First-principles data

La₄Ti₂Zn₂BiAs₃O₄ (space group Fmm2) / HSEsol (remark: doubtful: it includes the strain energy of another functional's geometry) / mixing enthalpy with respect to P4̄m2 La₂TiZnAs₂O₂ and P4̄m2 La₂TiZnBi₂O₂: 7.501 meV per atom